Calculated properties

ZnAuF5 in P-1 / r2SCAN / compression modulus 39 GPa